Q: What does LDA give for γ-Ge3N4 (+2% uniaxial strain along [001])?
A: The softest optical mode frequency at q = 0 (negative if unstable) is 150.2 cm-1.

Q: What does r2SCAN give for BaEuIr2Ge6 in Amm2?
A: The softest optical mode frequency at q = 0 (negative if unstable) is 69.48 cm-1.

Q: What does r2SCAN give for Rh2MgIn in P4/mmm?
A: The softest optical mode frequency at q = 0 (negative if unstable) is 137.2 cm-1.

Q: What does r2SCAN give for Mg2CdZn3Te6 in P3m1 (+0.8% biaxial strain in the (0001) plane)?
A: The softest optical mode frequency at q = 0 (negative if unstable) is 22.13 cm-1, the direction-averaged optical dielectric constant is 6.737 and the long-wavelength refractive index n_∞ averaged over polarisation directions is 2.595.

Q: What does r2SCAN give for Al5P4Sb in Imm2?
A: The softest optical mode frequency at q = 0 (negative if unstable) is 76.30 cm-1.

Q: What does PBEsol give for MgLa2ZrO6 in C2/m?
A: The softest optical mode frequency at q = 0 (negative if unstable) is 65.83 cm-1, the direction-averaged optical dielectric constant is 4.838 and the long-wavelength refractive index n_∞ averaged over polarisation directions is 2.200.

Q: What does PET-OMat-S (machine-learned potential) give for CaLaLuZn in I4/mmm?
A: The softest optical mode frequency at q = 0 (negative if unstable) is 54.25 cm-1.

Q: What does PBEsol give for RbInPH in P63mc?
A: The softest optical mode frequency at q = 0 (negative if unstable) is 46.39 cm-1.

Task: estimate the PBEsol result for KMnSe2 in I-4m2.
Answer: softest optical mode frequency at q = 0 (negative if unstable) 76.13 cm-1

Q: What does HSE06 give for CuSn2GaO4 in C2/m (+2% uniaxial strain along [001])?
A: The softest optical mode frequency at q = 0 (negative if unstable) is 76.82 cm-1.

Q: What does PET-OMAD-S (machine-learned potential) give for Ga2Al2BP5 in R3m?
A: The softest optical mode frequency at q = 0 (negative if unstable) is 56.02 cm-1.

Task: estimate the LDA result for PbTiF6 in Fm-3m.
Answer: softest optical mode frequency at q = 0 (negative if unstable) -32.83 cm-1

Q: What does PET-OMAD-S (machine-learned potential) give for Hg3Cd3S5Se in P3m1?
A: The softest optical mode frequency at q = 0 (negative if unstable) is 16.90 cm-1, the average lattice thermal conductivity at 300 K is 1.007 W/m·K, the phonon thermal conductivity perpendicular to the c-axis at 300 K is 1.340 W/m·K, the lattice thermal conductivity κ_L along c at 300 K is 0.340 W/m·K and the direction-averaged lattice contribution to the thermal conductivity at 300 K with every element isotopically pure is 1.028 W/m·K.

Q: What does r2SCAN give for MgCd2ZnSO3 in Pm (-0.8% uniaxial strain along [010])?
A: The softest optical mode frequency at q = 0 (negative if unstable) is 62.15 cm-1.

Task: estimate the PBEsol result for Al4N3P in Pm.
Answer: softest optical mode frequency at q = 0 (negative if unstable) 152.1 cm-1

Task: estimate the MACE-MPA-0 (machine-learned potential) result for Ti3RuAg4 in P4/mmm.
Answer: softest optical mode frequency at q = 0 (negative if unstable) 56.78 cm-1

Q: What does PBEsol give for Ta3W2Mo in P4/mmm?
A: The softest optical mode frequency at q = 0 (negative if unstable) is 69.41 cm-1.

Task: estimate the PBEsol result for TiW5Al2C4 in P3m1.
Answer: softest optical mode frequency at q = 0 (negative if unstable) 40.77 cm-1

Q: What does HSE06 give for CoB in Pnma?
A: The softest optical mode frequency at q = 0 (negative if unstable) is 197.1 cm-1.

Q: What does PET-OMat-S (machine-learned potential) give for SrCaNBr in P-3m1?
A: The softest optical mode frequency at q = 0 (negative if unstable) is 50.04 cm-1.

Q: What does LDA give for B1 PbTe (+3.6% uniaxial strain along [111])?
A: The softest optical mode frequency at q = 0 (negative if unstable) is 35.91 cm-1.

Q: What does r2SCAN give for SrInFeF6 in P3m1 (on the lattice of BaInFeF6)?
A: The softest optical mode frequency at q = 0 (negative if unstable) is -97.06 cm-1.

Q: What does r2SCAN give for KCaBN2 in I-4m2?
A: The softest optical mode frequency at q = 0 (negative if unstable) is 107.3 cm-1.

Q: What does r2SCAN give for GeSiO4 in Cmmm (+3% shear strain between [001] and [100])?
A: The softest optical mode frequency at q = 0 (negative if unstable) is 194.8 cm-1, the average lattice thermal conductivity at 300 K is 53.84 W/m·K and the direction-averaged lattice contribution to the thermal conductivity at 300 K with every element isotopically pure is 56.50 W/m·K.